Calculated properties

Q: What does r²SCAN give for C11b Cr2Al (space group I4/mmm)?
A: The calculated band gap is 0.0 eV.